Simulation summary

Ti2Pd2Ag in P4/mbm by r2SCAN → a-axis lattice constant 7.410 Å, c-axis length 2.973 Å, volumetric mass density 8.472 g/cc, average nearest-neighbor distance 2.646 Å, smallest interatomic separation 2.583 Å
Mg3Hf3Zr in P63/m, (0001) surface, 7.4 Å film by r2SCAN+SOC → average DOS within approximately ±0.2 eV of the Fermi level 0.951 states/eV per atom
YMnSiN (100) in P4/nmm, 7.2 Å film by vdW-DF2 → average DOS within approximately ±0.2 eV of the Fermi level 0.617 states/eV per atom, DOS spin polarization near E$_F$ -16.91 %, largest on-site spin moment 2.367 μ_B
Co2ZnAl3 in P4/mmm by PBEsol → transverse sound velocity v$_t$ of the polycrystalline aggregate 3.026 km/s, elastic-constant Debye temperature T$_D$ 435.9 K
Co$_2$Ni$_7$, (11-20)-oriented film, about 8 Å thick ({211} on the underlying cubic axes) by r2SCAN → magnetization M 1.02 μB per atom
Cs$_2$Rb$_2$TeSe in Imma by r2SCAN → elastic-constant Debye temperature T$_D$ 108.9 K
Ru$_4$CoIr$_7$ in C2 by r2SCAN → volume per atom 13.7 Å³/atom
Au$_2$GeBi$_2$ (010) in P-1, 12.0 Å film by LDA → average DOS within approximately ±0.2 eV of the Fermi level 0.452 states/eV per atom
Bi$_3$Sb$_2$Te$_2$ in C2/m by r2SCAN → a-axis lattice constant 15.77 Å, unit-cell edge length b 4.478 Å, c-axis length 7.539 Å, volumetric mass density 7.486 g/cc, average nearest-neighbor distance 3.004 Å, lattice angle β of the conventional cell 110.2 degrees
TiW$_2$Mn (110) in F-43m, 8.6 Å film by optB86b-vdW (remark: doubtful: it includes the strain energy of another functional's geometry) → surface energy 3.19 J/m^2
Gd$_3$Pd$_3$Cd$_2$Sn in Amm2 by PET-OMat-S (machine-learned potential) → formation energy -0.77 eV per atom
InSnBi in F-43m, magnesium substituting for indium (MgIn), 1 in 8 by PBEsol → substitutional energy -0.09 eV
CuTeSe in P213 by v2-sregTM → average DOS within approximately ±0.4 eV of the Fermi level 0.637 states/eV per atom
CoI$_2$O$_6$ in P2$_1$ by PBEsol+DMFT → largest lasting magnetic moment of any d shell in the paramagnetic regime 2.859 μ_B, max. instantaneous d moment 2.887 μ_B
Ca$_2$Ag$_2$AlGa$_5$ in Amm2 by r2SCAN → volume per atom 20.1 Å³/atom
Mg2ZnO3 in P42/mmc, Hg substituting for Zn, 1 in 8 by PBEsol → substitutional energy 2.59 eV